DFT results

PET-MAD-S 1.6+D3(BJ) (machine-learned potential) gives monoclinic HfSn2S5Se (#8) (uniaxial strain ε = -4.5% along [001]) a lowest zone-centre optic mode frequency (negative when imaginary) of 45.07 cm^-1.